Calculated properties

We ran rev-vdW-DF2 on MoW2Nb (Fm-3m) and found that its lowest optical phonon at the zone centre (negative if imaginary) is 162.6 cm⁻¹.

When AlSb (P42/mnm) is calculated with GGA-PBEsol, the lowest optical phonon at the zone centre (negative if imaginary) is 14.21 cm⁻¹, the mean lattice thermal conductivity at 300 K is 12.33 W/(m K), the lattice thermal conductivity across the c axis at 300 K is 10.82 W/(m K), the lattice thermal conductivity along the c axis at 300 K is 15.34 W/(m K) and the mean lattice thermal conductivity at 300 K with a single isotope of each element is 12.48 W/(m K). In the lab, AlSb (F-43m) shows a thermal conductivity of 0.6 W/(cm K) (298 K, lattice part). In the lab, AlSb (sphalerite, F-43m) shows a thermal conductivity of 60 W/(m K) (300 K). In the lab, AlSb (zincblende, F-43m) shows a thermal conductivity of 0.56 W/(cm K) (polycrystal, 300 K, large grain).

When AuPdPtHf (I-4m2) is calculated with BEEF-vdW, the lowest optical phonon at the zone centre (negative if imaginary) is 97.92 cm⁻¹.

When Ta4W5 (C2/m) (keeping the W5Mo4 lattice) is calculated with GGA-PBEsol, the lowest optical phonon at the zone centre (negative if imaginary) is 92.36 cm⁻¹.